We ran r²SCAN on Fe6BC in Pmc21, orthorhombic and found that its average Bader volume per Fe atom is 10.1 Å^3, its average Bader volume per B atom is 8.6 Å^3 and its average Bader volume per C atom is 8.9 Å^3.

We ran r2SCAN+rVV10 shifted to the HSE06 gap on HoK3Br6 in P21/c, monoclinic and found that its refractive index in the long-wavelength limit is 1.72, its optical permittivity ε_opt is 2.94, its index of refraction n for 589 nm light is 1.75, its long-wavelength refractive-index anisotropy is 0.007, its birefringence at a wavelength of 589 nm is 0.008 and its Abbe value is 33.

When Sn2Fe6Ca3O16 in Pm, monoclinic is calculated with r2SCAN+U, the electron effective mass m* is 2.80 m0.

When Bi3Au2Ag4 in C2/m, monoclinic is calculated with r²SCAN, the color coordinate L* is 85, the a* (CIELAB colour) is 0.00, the b* (CIELAB color) is 1 and the chroma C* is 1.

When TiBrCl2 in Amm2, orthorhombic is calculated with r2SCAN+U+rVV10, the Br quadrupolar coupling constant CQ (absolute value) is 118 MHz and the highest-frequency Br NQR line is 61.7 MHz.

When Ga2AgBa in R-3m, rhombohedral is calculated with r²SCAN, the average Bader volume per Ba atom is 30.4 Å^3, the average Bader volume per Ag atom is 24.9 Å^3 and the average Bader volume per Ga atom is 24.6 Å^3.

We ran r²SCAN on Sc2RhGeSi in C2/m and found that its elastic tensor component C11 is 221 GPa, its elastic tensor component C12 is 88.3 GPa, its elastic tensor component C13 is 62.7 GPa, its elastic tensor component C22 is 215 GPa, its elastic tensor component C23 is 81.7 GPa and its elastic tensor component C33 is 222 GPa.

When As3Se2 in R-3m, rhombohedral is calculated with r2SCAN+rVV10, the elastic shear modulus is 17.0 GPa, the E is 44.8 GPa, the Poisson ratio is 0.32, the density ρ is 5.66 g cm⁻³, the inverse volume compressibility is 31.1 GPa and the universal elastic anisotropy index is 4.1.

We ran r²SCAN on AlHf3O in Cmcm, orthorhombic and found that its average Bader volume per Hf atom is 16.9 Å^3, its average Bader volume per Al atom is 21.1 Å^3 and its average Bader volume per O atom is 10.5 Å^3.

We ran r²SCAN on Ga5Ag2Ca in Immm, orthorhombic and found that its dNN(Ag–Ga) is 2.57 Å and its dNN(Ca–Ag) is 3.25 Å.

When SnBe2GeAs4 in I-4, tetragonal is calculated with r²SCAN, the Vzz(Sn) is 0.073 ×10²¹ V/m², the Sn quadrupolar asymmetry parameter ηQ is 0.00, the Vzz(Ge) is 0.86 ×10²¹ V/m², the Ge quadrupolar asymmetry parameter ηQ is 0.00, the Ge quadrupolar coupling constant CQ (absolute value) is 4.08 MHz and the highest-frequency Ge NQR line is 0.680 MHz.

When Cu3PtZr4 in Pmm2, orthorhombic is calculated with r²SCAN, the average Bader volume per Zr atom is 15.5 Å^3, the average Bader volume per Pt atom is 24.9 Å^3 and the average Bader volume per Cu atom is 19.0 Å^3.

When Sn3AuCa4 in P4/mmm, tetragonal is calculated with r²SCAN, the Ca 3d projected DOS at the Fermi level (states/eV per Ca atom) is 0.27, the Au 5d projected DOS at the Fermi level (states/eV per Au atom) is 0.032, the Sn 5s projected DOS at the Fermi level (states/eV per Sn atom) is 0.051 and the Sn 5p projected DOS at the Fermi level (states/eV per Sn atom) is 0.40.

We ran r2SCAN with spin–orbit coupling on KNiIO6 in P312 and found that its spin splitting of the valence band is 60 meV and its conduction-band spin splitting is 9 meV.

When Ba2NiWO6 in Fm-3m is calculated with r2SCAN+U, the electron DOS effective mass is 4.4 m0, the effective density of states in the conduction band at 300 K is 2.3e+20 cm^-3, the ΔE to next CB (same spin) is 0.16 eV, the mh* is 2.8 m0, the DOS effective mass m*_DOS (holes) is 9.6 m0 and the valence band effective density of states Nv at 300 K is 7.5e+20 cm^-3.

We ran r²SCAN on Ga4Pt4Rh5 in I4/m, tetragonal and found that its real dielectric function ε1(633 nm) is -7.4 and its absorptive part ε2 of the complex permittivity for 633 nm light is 25.